{"compound": "Cd2La2Sb2N", "space_group": "I4/mmm", "method": "DFT-PBEsol", "remark": "without LO-TO splitting", "maximum zone-center phonon frequency (no LO-TO splitting) [cm⁻¹]": 437}
{"compound": "Cu2TiAs2", "space_group": "P-3m1", "method": "hybrid DFT (HSE06)", "remark": "without LO-TO splitting", "maximum zone-center phonon frequency (no LO-TO splitting) [cm⁻¹]": 225}
{"compound": "HfWSe2Te2", "space_group": "P3m1", "method": "SCAN", "remark": "doubtful: it includes the strain energy of another functional's geometry", "ΔEf [eV atom⁻¹]": -0.6}
{"compound": "TiNbGe", "space_group": "Pmmn", "method": "PET-OMAD-S (machine-learned potential)", "lowest optical phonon frequency at Γ (imaginary shown as negative) [cm⁻¹]": 107.2}